bixbyite In2O3 (Ia-3), Ag on In's site, charge +2, on the In site with 6 O at 2.18 Å, atom: In with 6 O at 2.12 to 2.29 Å, 3.4 Å from the defect by PBEsol ΔSCF on r2SCAN geometries (remark: such values missed their lab check, which had only other elements) => indium 3d core-electron binding energy minus its value at the same site in the defect-free lattice 0.63 eV, In 3d XPS chemical shift vs. the mean of all indium sites in the defect-free crystal 0.64 eV